Simulation summary

1. SbAs (space group P2/m, no. 10): r²SCAN total magnetic moment per atom 0.0 μ_B/atom
2. Ba3NiTe4 (space group Pmmn): r²SCAN total magnetic moment per atom 0.0 μ_B/atom
3. palmierite-type Sr3V2O8: r²SCAN total magnetic moment per atom 0.0 μ_B/atom
4. GeSb2Se5 (space group Pbam): r2SCAN+rVV10 total magnetic moment per atom 0.0 μ_B/atom
5. Tb2Cu3Cr3Te6 (space group P-3m1, no. 164): r²SCAN (remark: 4f moments left out; the magnetic order is undecided) total magnetic moment per atom 0.3 μ_B/atom
6. FeSc3O6 (space group C2/c, no. 15): r2SCAN+U total magnetic moment per atom 0.0 μ_B/atom
7. Ga2IrO5 (space group C2/c, no. 15): r2SCAN+rVV10 total magnetic moment per atom 0.0 μ_B/atom
8. LiBaSr2Sc2GaAs2O5 (space group Imma, no. 74): r²SCAN total magnetic moment per atom 0.0 μ_B/atom
9. ScTi4N5 (space group R-3m, no. 166): r²SCAN total magnetic moment per atom 0.0 μ_B/atom
10. GaMoTe2 (space group C2/m): r2SCAN+rVV10 total magnetic moment per atom 0.0 μ_B/atom
11. CoAl2Si (space group I4/mmm, no. 139): r²SCAN (remark: the magnetic order is undecided) total magnetic moment per atom 0.0 μ_B/atom
12. LiMo2AsS3 (space group Pm, no. 6): r2SCAN+rVV10 total magnetic moment per atom 0.0 μ_B/atom
13. Al2VO4 (space group C2/m, no. 12): r2SCAN+U total magnetic moment per atom 0.0 μ_B/atom
14. Sc2Pd3PtGa2 (space group P3m1, no. 156): r²SCAN total magnetic moment per atom 0.0 μ_B/atom
15. NiCoMoS4 (space group P-4m2, no. 115): r2SCAN+rVV10 total magnetic moment per atom 0.0 μ_B/atom
16. Bi2O3 (space group I213, no. 199): r²SCAN total magnetic moment per atom 0.0 μ_B/atom